With DFT (PBEsol), we obtain for Lu2CaO4 (space group Cmcm) a mean electron mass of 0.71 m_e.
With optB88-vdW, we obtain for Sn-site vanadium in SnAu2BaS4 (space group C222_1) (1 in 4) a net spin moment of the cell of 1 μB and a largest spin moment on one atom of 1.048 μB.